DFT results

With r2SCAN+rVV10, we obtain for the reaction O-H* + Ru(acac)2(CO)2 → O-Ru(acac)(CO)2* + Hacac (Ru(acac)2(CO)2 = bis(acetylacetonato)dicarbonylruthenium) at a full inhibitor layer of bis(dimethylamino)dimethylsilane (bound by SiMe2(NMe2)2 + H* → SiC4H12N* + C2H7N; 2.1 per nm²), less one molecule per cell, on a-SiO2 with an OH site density of 4.1 sites/nm² (lateral cell area: 1.45 nm²) (remark: one patch of a glass that a learned potential made; the reference layer relaxed to a lower form; the slab has a lower form) a shorter reacting H-O distance at the transition state of 1.03 Å, a longer of the two H-O distances involved in the reaction at the transition state of 1.45 Å, a shortest of 3 reacting Ru–O distances in the TS geometry of 2.06 Å and a largest of 3 reacting Ru–O interatomic distances at the saddle point of 2.96 Å.
Calculations on the reaction N-H* + HfCp(OMe)3 → N-Hf(C5H5)(OMe)2* + MeOH (HfCp(OMe)3 = (cyclopentadienyl)trimethoxohafnium) at a full inhibitor layer of acetic acid (bound by AcOH + NH2* → C2H3O2* + NH3; 4.3 per nm²) on amorphous Si3N4 with 4.3 NH2 and 4.3 NH per nm² (1.16 nm² cell) with r2SCAN+rVV10 (remark: one patch of a glass that a learned potential made; the slab has a lower form) yield a reacting H-O distance at the transition state of 1.05 Å, a reacting Hf-N distance at the transition state of 2.31 Å, a reacting N-H distance at the transition state of 1.54 Å and a reacting Hf-O distance at the transition state of 2.19 Å.